First-principles data

At the r2SCAN level, Sc2GeTe (R-3m, No. 166) shows a mean Bader charge (Sc) of 1.60 e, a mean Bader charge (Ge) of -1.91 e and a mean Bader charge (Te) of -1.30 e.